Formula, Space group, Case, Theory, Computed band gap E_g [eV], experiment
α-quartz GeO₂, P3₁21, at 5 GPa, PBEsol0, 5.69, "GeO2 (hexagonal, quartz type, P3121) at ambient pressure: band gap 6.6 eV"
zinc-blende AlP, F-43m, -1.2% biaxial strain in the (110) plane, DFT-HSE06, 2.20, unstrained AlP (F-43m): band gap 2.5 eV (300 K)
monoclinic Sr₄RhSbO₈, C2/m, +0.75% uniaxial strain along [010], DFT-PBEsol, 0.00, -
Cd4S2SeTe, Pm, -, DFT (LDA), 0.00, -